First-principles data

Formula	Symmetry	Case	Method	Remark	Result
CdBaOPo	P63mc, no. 186	neutral Vac_Po defect, 32-atom host supercell	r2SCANh	-	computed maximum bandgap in the neighbourhood of the Fermi energy 0.955 eV; computed gap between the highest occupied and lowest unoccupied levels 0.955 eV
TaNbAs2Se2	C2/c	-	AM05	-	electronic density of states near the Fermi level (within about 0.4 eV) 0.601 states/eV per atom
NiTiSc(0 0 1) surface	Pnma, no. 62	14.7 Å thick	DFT-HSE06	-	electron work function 2.8 eV
Mn4CrW	F-43m, no. 216	Cu_Cr defect, 1 out of 4	DFT-PBEsol	-	substitutional energy 0.6 eV
ordered InAs0.2Sb0.8	Cm, no. 8	-	DFT-r2SCAN	-	a 15.16 Å; b 4.585 Å; cell length c 11.20 Å; density 5.579 g/cc; nearest-neighbor distance averaged over all atoms 2.765 Å; conventional-cell β 119.7 °
ordered In0.6Al0.4As0.2Sb0.8(1 0 0) surface	I-4m2, no. 119	8.9 Å thick	SCAN+rVV10	doubtful: it includes the strain energy of another functional's geometry	E_surf 0.6 J m⁻²
NiCo3B4	Pm, no. 6	-	RPA@r2SCAN	-	ΔEf -0.2 eV/atom
BiSrLi(1 0 0) surface	P4/nmm, no. 129	12.0 Å thick	DFT-HSE06	-	E_vac − E_CBM 3.0 eV